Computed values

1. Ba2Pt3RhO12 [R-3m, no. 166]: r2SCAN meta-GGA plasma energy 1.74 eV, Fermi velocity v_F (rms) 2.45 ×10⁵ m/s, bulk resistivity × electron mean free path 42.7 ×10⁻¹⁶ Ω m², minimum plasma energy ħω_p 1.65 eV, maximum plasma frequency 1.78 eV, ρλ product along the best axis 41.0 ×10⁻¹⁶ Ω m²
2. PdBiSb [F-43m, no. 216]: r2SCAN+rVV10 plasma energy 4.15 eV, Fermi velocity v_F (rms) 7.54 ×10⁵ m/s, bulk resistivity × electron mean free path 23.2 ×10⁻¹⁶ Ω m²
3. BaRh3BAs [Cmcm, no. 63]: r2SCAN meta-GGA plasma energy 2.14 eV, Fermi velocity v_F (rms) 3.46 ×10⁵ m/s, bulk resistivity × electron mean free path 39.4 ×10⁻¹⁶ Ω m², minimum plasma energy ħω_p 1.47 eV, maximum plasma frequency 2.84 eV, ρλ product along the best axis 24.9 ×10⁻¹⁶ Ω m²
4. Y2Cu4AuGa3 [P-4m2]: r2SCAN meta-GGA plasma energy 5.31 eV, Fermi velocity v_F (rms) 5.90 ×10⁵ m/s, bulk resistivity × electron mean free path 10.8 ×10⁻¹⁶ Ω m², minimum plasma energy ħω_p 3.44 eV, maximum plasma frequency 6.04 eV, ρλ product along the best axis 8.45 ×10⁻¹⁶ Ω m²